Calculated properties

When AlZrN2 in P-3m1, No. 164 is calculated with DFT-PBEsol, the density of states within about 0.2 eV of the Fermi level is 0.239 states/eV per atom and the mean Fermi velocity is 7.092 10⁵ m/s.
We ran vdW-DF2 on double perovskite MgLa2TiO6 (at p = 6 GPa) and found that its hole mass (harmonic mean over directions) is 1.211 m_e.
When SrMgF4 in Cmc2_1, No. 36 (under biaxial strain of -2% in the (001) plane) is calculated with DFT-PBE, the lattice constant a is 3.894 Å, the lattice constant b is 14.44 Å, the lattice constant c is 5.814 Å, the density is 3.817 g/cm³, the mean distance to the nearest neighbour is 2.058 Å and the shortest distance from Sr to its first shell of neighbours is 2.470 Å. Experiment gives unstrained SrMgF4 (Cmcm) a density of 3.9 g/cm³ (X-ray density, X-ray powder diffraction).
We ran PET-OMAD-S (machine-learned potential) on Ag2HgSn in F-43m, No. 216 and found that its formation energy is 0.09 eV per atom.